Task: estimate the DFT-r2SCAN result for an O atom (bonded to 2 In and 2 Zn at 2.01 to 2.27 Å) in amorphous In-Zn oxide (In:Zn = 1:5) (defect-free, quenched sample 1) (remark: such values missed their lab check; a learned potential made the glass).
Answer: ¹⁷O quadrupole coupling constant (C_Q) -2.80 MHz and η (EFG) 0.50

Q: What does HSE06 on r²SCAN+rVV10 geometries give for Ca-doped m-ZrO2 (P21/c), 9.38 cat% Ca, with 4.69% compensating O vacancies (stress-free, one quasi-random Zr29Ca3O61 cell) (remark: not checked against measurements; the polar phase is strongly distorted)?
A: The energy relative to the polar orthorhombic Pca2_1 phase is -52.2 meV per formula unit.

Q: What does PBE0-D3(BJ)//ωB97X-D3(BJ) give for gaseous YO(OH) (name: hydroxooxoyttrium) (remark: not checked against measurements)?
A: The vertical IE is 8.57 eV, the adiabatic ionization energy is 7.97 eV, the EA (vertical) is 0.98 eV, the EA_adiab is 1.05 eV and the anion vertical electron detachment energy (VEDE) is 1.11 eV.

Q: What does r²SCAN on PBEsol geometries give for a-CoSi2 (melt-quenched) (remark: not fully relaxed; a learned potential made the glass)?
A: The DOS at EF is 0.32 states/(eV atom) and the energy above the Fm-3m crystal is 0.333 eV/atom.

Q: What does RPBE on rescaled r²SCAN geometries give for O trapped at a vacancy of Rh in AlRh in Pm-3m, No. 221 (O next to 4 Al and 1 Rh, including the vacancy's formation, O taken from O2 gas, removed Rh referred to the pure element) (remark: not checked against measurements)?
A: The energy of solution ΔE_sol (ZPE not included) is 0.17 eV and the energy of dissolution (r2SCAN ZPVE included) is 0.19 eV.

Q: What does PBEsol ΔSCF on r²SCAN+rVV10 geometries give for an O atom (in CO; bonded to C) of reacted COS (split into CO (on Ru) and S (on Ru)) on bare Ru(0001) (coverage 0.99 per nm²) (remark: its lab check passed, but had no case like this; other products may be lower)?
A: The binding energy Eb of the oxygen 1s level with respect to the Fermi energy after calibration to one experimental line is 531.76 eV.

Q: What does r²SCAN + T-matrix and Boltzmann transport give for O on P's site in zinc-blende GaP in F-43m (charge +1, no free-carrier scattering, 1e20 defects/cm³) (remark: this method missed its lab check on dopants that give free carriers; the defect's scattering is probably a little low)?
A: The reduction in lattice thermal conductivity at 300 K is 67 % and the 1/κ_defective − 1/κ_pristine at 300 K is 20 m K/kW.

Task: estimate the HSE06 ΔSCF on r²SCAN geometries result for a Ga atom (with a share of the trapped electrons; neighbours O at 1.89, 1.89 and 2.02 Å; nearest metal Zn at 2.38 Å; 1.96 Å from the defect) at an O vacancy (charge 0; the missing O was bonded to 1 In, 1 Ga and 2 Zn; nearest metals Zn at 1.5 Å, Ga at 2.0 Å, Zn at 2.3 Å, In at 2.9 Å and Ga at 3.3 Å) in amorphous InGaZnO4 (remark: not checked against measurements; a learned potential made the glass).
Answer: ΔBE(Ga 2p) relative to the Ga mean in the defect-free film -0.70 eV

Q: What does PBE0-D3(BJ)//ωB97X-D3(BJ) give for gaseous IrCp(py) (name: (cyclopentadienyl)(pyridine)iridium) (remark: not checked against measurements)?
A: The vertical IE is 7.33 eV and the first adiabatic ionization energy (cation relaxes to a rearranged structure) is 6.67 eV.

Q: What does HISS give for a Ga dangling bond (backed by two As and one O) near the interface of Al2O3 on cation-terminated In0.5Ga0.5As(001) (0.5 Å into the In0.5Ga0.5As from interface 1, the upper cation-terminated (001) face of In0.5Ga0.5As against Al2O3, total charge 0, reaction: Ga• + H2O → Ga-OH + H) (remark: one path at one site in one model; the dangling bond's spin starts on another atom; the released atom ends up bonded, not free; not checked against measurements)?
A: The ETS relative to neutral DB + H2O(g) is 0.68 eV.

Task: estimate the PBEsol on r²SCAN+rVV10 geometries result for a shorted capacitor of polar (Pca21) Hf0.5Zr0.5O2 (001) between O-ended IrO2(100) electrodes (8 cation planes thick, ordered alloy, rutile IrO2 strained to fit the film, abrupt single-domain model, polarization counted from cubic fluorite, polarized from bottom to top, with one O moved from the film's outermost layer into the electrode at the top interface, one per 79 Å², neutral cell) (remark: not checked against measurements; an electrode reconstructed; an unfinished lab check has two electrodes in the wrong order; the film became distorted at an interface).
Answer: energy change on moving that oxygen atom into the electrode 5.12 eV

Task: estimate the DFT (LDA) result for wz-GaN:Ca,Hf with 25% Ca and 25% Hf as percentages of all cation sites (stress-free, one quasi-random Ga24Ca12Hf12N48 cell, lowest unconstrained path found for polarization reversal in 48 formula units) (remark: not checked against measurements).
Answer: polarisation switching barrier 40.3 meV per formula unit

Q: What does rev-vdW-DF2 give for MoO2(NH)Br2 adsorbed on Mo/N-terminated β-Mo2N(001) (remark: this method missed its lab check; some starts fell apart, so it may be short-lived)?
A: The E_f [Mo(s)/HBr(g)/NH3(g)/H2O(g)/H2(g) references] is -5.59 eV.

Task: estimate the r²SCAN-D4/SMD//B3LYP-D4 with no outer waters result for the aqueous equilibrium [WO3(OH)]⁻ + C2H2O4 ⇌ [WO2(C2O4)(OH)(H2O)]⁻ (ligand, in any protonation state: oxalate) (remark: not checked against measurements, and ωB97M-V/SMD's mean absolute error on binding constants is 8.1 log units).
Answer: decimal logarithm of the equilibrium constant K at 25 °C 10.7

Q: What does LAK on r²SCAN geometries give for an H atom (neighbours In at 1.88 Å (which has 5 O), In at 1.93 Å (5 O); nearest O at 2.80 and 2.83 Å) at an O vacancy holding one H (charge 0; as H on metal; the missing O was bonded to 2 In and 1 Ga; nearest metals In at 1.9 Å, In at 2.0 Å, Ga at 2.7 Å, In at 3.4 Å and In at 3.6 Å) in amorphous indium-gallium oxide (2:1 In:Ga) (remark: not checked against measurements; a learned potential made the glass; it may ionize in a larger cell; this form is never the stable one in HSE06)?
A: The one-third of the trace of the ¹H hyperfine tensor is 23.8 MHz, the ¹H A-tensor principal value (smallest by absolute value) is 21.3 MHz, the ¹H HFCC (intermediate-magnitude principal component) is 21.7 MHz and the largest-magnitude principal value of the ¹H hyperfine tensor is 28.3 MHz.

Task: estimate the binary-encounter-Bethe (BEB) theory on Hartree-Fock orbitals with an ωB97M-V threshold result for gaseous RuH3 (name: ruthenium trihydride) (remark: not checked against measurements; Hartree-Fock's electronic state may differ from DFT's).
Answer: total electron impact ionisation cross-section at 10 eV 0.129 Å², total electron impact ionisation cross-section at 12 eV 0.437 Å², total electron impact ionisation cross-section at 15 eV 1.62 Å², total electron impact ionisation cross-section at 20 eV 3.44 Å², total electron impact ionisation cross-section at 30 eV 5.55 Å² and total electron impact ionisation cross-section at 50 eV 6.93 Å²